DFT results

Ti₂Co₃Al intermetallic (space group R3̄m, #166) by DFT (r2SCAN) → ρ 6.592 g/cm³, nearest-neighbor distance averaged over all atoms 2.467 Å, unit-cell edge length a 4.821 Å, unit-cell parameter c 11.24 Å, Ti-site bond length averaged over the 16 nearest neighbours 2.813 Å
Nb8Ag3Pd (space group C2/m) by DFT (r2SCAN) → ρ 9.344 g/cm³, nearest-neighbor distance averaged over all atoms 2.767 Å, unit-cell edge length a 8.676 Å, length of lattice vector b 6.941 Å, unit-cell parameter c 7.256 Å, ∠(a, c) of the conventional cell 107.4 degrees
AuInSn intermetallic (space group P6₃mc, #186) by DFT (r2SCAN) → ρ 9.782 g/cm³, nearest-neighbor distance averaged over all atoms 2.836 Å, unit-cell edge length a 4.510 Å, unit-cell parameter c 8.297 Å, closest interatomic contact involving gold 2.824 Å
Cd₂Cu intermetallic (space group P4/mmm, #123) by DFT (r2SCAN) → ρ 9.132 g/cm³, nearest-neighbor distance averaged over all atoms 2.789 Å, unit-cell edge length a 3.128 Å, unit-cell parameter c 10.72 Å, Cd-site bond length averaged over the 12 nearest neighbours 2.981 Å